Computed values

Q: What does DFT-PBEsol give for InSc₂YN₄ (space group No. 10) ((001)-plane biaxial strain: +3.6%)?
A: The harmonic mean of the directional hole effective masses is 0.368 m₀, the strain energy per atom is 38.55 meV atom⁻¹ and the average of the two in-plane principal stresses (tension taken as positive) is 13.33 GPa.

Task: estimate the GFN1-xTB (tight binding) result for a sheet of MoS2 (-1.5% uniaxial strain along a shortest lattice vector).
Answer: harmonic mean of the directional hole effective masses 1.184 m₀, strain energy per atom 1.782 meV atom⁻¹ and uniaxial membrane stress (negative in compression) -1.248 N/m

Q: What does DFT-r2SCAN give for HfZr₂GeO₈ (space group No. 8) (with the lattice vectors of Zr₂TiGeO₈) (remark: doubtful)?
A: The harmonic mean of the directional hole effective masses is 5.185 m₀.

Task: estimate the DFT (LDA) result for Al₂GaInO₆ (space group No. 146) (remark: doubtful).
Answer: harmonic mean of the directional hole effective masses 1.572 m₀

Q: What does DFT (LDA) give for GaMgInO4 (space group R3m) (remark: doubtful)?
A: The harmonic mean of the directional hole effective masses is 2.406 m₀.

Q: What does DFT-r2SCAN give for TaNbO5 (space group P2/m) (remark: doubtful)?
A: The harmonic mean of the directional hole effective masses is 5.545 m₀.

Q: What does GLLB-SC give for Mg₂Cd₄SeS₅ (space group No. 156)?
A: The harmonic mean of the directional hole effective masses is 0.493 m₀.

Q: What does PBEsol+D3(BJ) give for β-MgCl₂ ((0001) in-plane biaxial strain of +1.5%, no out-of-plane cell relaxation)?
A: The harmonic mean of the directional hole effective masses is 0.979 m₀, the strain energy per atom is 2.933 meV atom⁻¹ and the average of the two in-plane principal stresses (tension taken as positive) is 1.391 GPa.

Q: What does DFT-PBE give for TaSbO₅ (space group No. 63)?
A: The harmonic mean of the directional hole effective masses is 2.480 m₀.

Q: What does DFT-PBE give for an atomically thin sheet of AlCuI₄ (biaxial strain ε∥ = +0.5%) (remark: doubtful)?
A: The harmonic mean of the directional hole effective masses is 0.870 m₀.

Q: What does DFT-PBEsol give for an atomically thin sheet of GaIn₄AlTe₃Se₃ (biaxial strain ε∥ = +1.5%) (remark: doubtful)?
A: The harmonic mean of the directional hole effective masses is 2.684 m₀.

Task: estimate the DFT-PBEsol result for Ba2ZrHfO6 (space group P4/mmm) (on the lattice of Ba2ZrTiO6) (remark: doubtful).
Answer: harmonic mean of the directional hole effective masses 1.105 m₀